Computed values

According to PET-MAD-S 1.6 (machine-learned potential), RbK4CuSb2 (space group R-3m) has an elastic constant C44 of 5.08 GPa and a Poisson's ratio (Hill average) of 0.296.

At the rVV10 level, Bi2SbGaS6 (space group R3m, no. 160) (under 6 GPa pressure) (remark: doubtful: the gap is so narrow that the bands may be crossed or inverted) shows a computed smallest direct gap of 0.341 eV.

According to DFT (r2SCAN), Hf2InTe4 (space group P2/m, no. 10) ([010] axis strained uniaxially by +3%) has a volume of 34.4 Å³ per atom.

According to DFT (LDA), ZrMnPt2 (space group Pmmm) (remark: not the ground state; doubtful: it includes the strain energy of another functional's geometry) has an energy of formation of -0.68 eV per atom.

According to hybrid DFT (HSE06), FeSbO4 (space group I41md) (+2.4% biaxial strain in the (001) plane) has a computed band gap of 2.85 eV.

At the DFT (LDA) level, BaLi4As2 (space group R-3m, no. 166) shows a hole mass (harmonic mean over directions) of 0.349 m_e.

According to HSE12s, FeNi4Cu2 (space group C2/m, no. 12) (remark: doubtful: it relaxed to a cell whose proportions differ from the given one's by over 8%) has a computed band gap of 0.00 eV.

According to WC, Co2NiCu (space group P4mm) (remark: doubtful: it includes the strain energy of another functional's geometry) has an energy of formation of 0.06 eV per atom.

At the DFT-PBEsol level, W8SiC3 (space group R-3m, no. 166) shows a volume of 13.2 Å³ per atom.

At the DFT (r2SCAN) level, Sr2CdZnO2S2 (space group P3m1, no. 156) shows a mean electron mass of 0.27 electron masses.

At the r2SCANh level, In2Ga2PSb3 (space group P-4m2, no. 115) shows a computed band gap of 0.57 eV.

According to CHGNet 0.3.0+D3(BJ) (machine-learned potential), C6H15Cl3CuN2O (space group Pna2_1, no. 33) (under 0.5 GPa pressure) has a lowest optical phonon at the zone centre (negative if imaginary) of 26.52 cm⁻¹.